interstitial O near the interface of amorphous SiO2 on amorphous InGaZnO4 (model 2), 5.1 Å into the amorphous SiO2 from interface 1, bonded to 2 Si at charge 0
functional: TASK
remark: one site in one model; shallow levels aren't counted; the defect moves or rebonds away from this site
stable charge state q for any EF in the a-InGaZnO4 gap: 0.00 e